Calculated properties

Task: estimate the r²SCAN with semicore states result for a Zn atom (bonded to 3 O at 1.83 to 2.06 Å) in low-density a-InGaZnO4 model with ρ = 4.75 g·cm⁻³ (pristine, quenched model 6) (remark: such values missed their lab check; a learned potential made the glass; the sign means little, as η is near 1).
Answer: C_Q(⁶⁷Zn) -45.0 MHz

Task: estimate the HSE06 on r²SCAN geometries result for a Zn atom (bonded to 4 O; 2.91 Å from the defect) at interstitial H (charge -1; as a hydroxyl; nearest metals Zn at 2.6 Å, In at 2.7 Å, In at 2.8 Å, Zn at 2.9 Å and Zn at 2.9 Å) in a-In-Zn-O (cation ratio In:Zn = 1:3) (remark: such values missed their lab check; a learned potential made the glass; it may ionize in a larger cell; metals trap two of the electrons, and in HSE06 such forms are almost never as stable as charge +1).
Answer: C_Q(⁶⁷Zn) -18.4 MHz

Q: What does HSE06 on r²SCAN geometries give for a Zn atom (bonded to 4 O; 2.69 Å from the defect) at an O vacancy holding two H (charge +2; as one H on metal and a hydroxyl; the missing O was bonded to 2 In and 2 Zn; nearest metals In at 2.2 Å, In at 2.6 Å, Zn at 2.7 Å, Zn at 3.0 Å and In at 3.8 Å) in amorphous mixed oxide of indium, gallium and zinc in the atomic proportions 2:1:2 (remark: such values missed their lab check; a learned potential made the glass; the structure isn't a minimum in HSE06; the sign means little, as η is near 1)?
A: The C_Q(⁶⁷Zn) is -38.8 MHz.

Q: What does LAK on r²SCAN geometries give for a Zn atom (bonded to 4 O at 1.88 to 2.27 Å) in amorphous mixed oxide of indium, gallium and zinc in the atomic proportions 1:3:2 (pristine, quenched model 2) (remark: such values missed their lab check; a learned potential made the glass)?
A: The C_Q(⁶⁷Zn) is 50.6 MHz.

Task: estimate the DFT-r2SCAN result for a Zn atom (bonded to 5 O; 3.66 Å from the defect) at interstitial H (charge -1; as H on metal; nearest metals Zn at 1.7 Å, Zn at 1.7 Å, Ga at 2.6 Å, Zn at 2.7 Å and Ga at 3.0 Å) in amorphous mixed oxide of indium, gallium and zinc in the atomic proportions 1:3:6 (remark: such values missed their lab check; a learned potential made the glass; usually not the lowest form at this charge).
Answer: C_Q(⁶⁷Zn) -20.6 MHz and EFG asymmetry parameter η 0.34

Task: estimate the LAK on r²SCAN geometries result for a Zn atom (bonded to 4 O; 3.89 Å from the defect) at an O vacancy holding one H (charge +1; as H on metal; the missing O was bonded to 1 In, 1 Ga and 2 Zn; nearest metals Ga at 1.7 Å, In at 2.2 Å, Zn at 2.9 Å, Zn at 3.0 Å and Zn at 3.0 Å) in amorphous In-Ga-Zn oxide (In:Ga:Zn = 3:1:2) (remark: such values missed their lab check; a learned potential made the glass; includes a lasting rearrangement of the glass).
Answer: C_Q(⁶⁷Zn) 13.8 MHz

Q: What does HSE06 on r²SCAN geometries give for a Zn atom (bonded to 3 O; 3.78 Å from the defect) at an O vacancy holding two H (charge +2; as one H on metal and a hydroxyl; the missing O was bonded to 4 Zn; nearest metals Zn at 2.1 Å, Zn at 2.2 Å, Zn at 2.3 Å, Zn at 2.8 Å and Zn at 3.7 Å) in a-Ga-Zn-O (cation ratio Ga:Zn = 1:5) (remark: such values missed their lab check; a learned potential made the glass)?
A: The C_Q(⁶⁷Zn) is 52.7 MHz.

Q: What does DFT-r2SCAN give for a Zn atom (neighbours O at 1.87, 1.89 and 1.90 Å; nearest metal Zn at 3.00 Å; 2.59 Å from the defect) at an O vacancy (charge +2; the missing O was bonded to 2 In, 1 Ga and 1 Zn; nearest metals In at 2.4 Å, In at 2.5 Å, Zn at 2.6 Å, Ga at 2.8 Å and Zn at 2.9 Å) in amorphous In-Ga-Zn oxide (In:Ga:Zn = 2:1:3) (remark: such values missed their lab check; a learned potential made the glass)?
A: The C_Q(⁶⁷Zn) is 55.6 MHz and the EFG asymmetry parameter η is 0.24.